Task: estimate the PBEsol result for vacancy-ordered double perovskite rubidium hexachlorostannate(IV) (Fm$\bar{3}$m) (uniaxial [110] strain of -3%).
Answer: electron effective mass m* 0.47 m₀